AgCuNiSn in P21/m, (010) slab, 4.3 Å slab by vdW-DF2 → density of states within about 0.2 eV of the Fermi level 0.631 states/eV per atom
Sn3Ge5Se5Te3 in Cm, neutral Se vacancy (VSe) (site 4 of 4), 32-site supercell, all Δμ = 0 relative to the elemental phases by r2SCAN+rVV10 → formation energy 2.45 eV